| Crystal | Space group | Theory | Remark | Net moment [μB/atom] |
|---|---|---|---|---|
| RbAg2Sc3Te6 | C2/m, no. 12 | r²SCAN | - | 0.00 |
| CaCeV2O8 | I-4m2, no. 119 | r²SCAN+rVV10 | - | 0.00 |
| Cs2NaMoBr6 | Fm-3m, no. 225 | r²SCAN+U+rVV10 | - | 0.00 |
| Cu2HgO4 | I4_1/a, no. 88 | r²SCAN+U | - | 0.00 |
| BaZnSb2 | Pnma, no. 62 | r²SCAN | - | 0.00 |
| Li6TlPb3 | P2_1/m, no. 11 | r²SCAN | - | 0.00 |
| Sc3GaC | Pm-3m, no. 221 | r²SCAN+rVV10 | - | 0.00 |
| Pt3Au | R-3m, no. 166 | r²SCAN | - | 0.00 |
| Sc7Al3 | Cmmm, no. 65 | r²SCAN | the magnetic order is undecided | 0.00 |
| dilithium disulfide | P4_2/mnm, no. 136 | r²SCAN | - | 0.00 |
| CaPbTeO6 | P312, no. 149 | r²SCAN | - | 0.00 |
| AgCu2(O2)(SO4)2 | P-1, no. 2 | r²SCAN+U | the magnetic order is undecided | 0.20 |
| Sr5W2N7 | P-1, no. 2 | r²SCAN | - | 0.00 |
| corundum-type rhodium sesquioxide | - | r²SCAN | - | 0.00 |
| BeCdSi2P4 | I-4 | HSE06 | - | 0.00 |
| Pb2TiO(AsO4)2 | P21/c | HSE06 | - | 0.00 |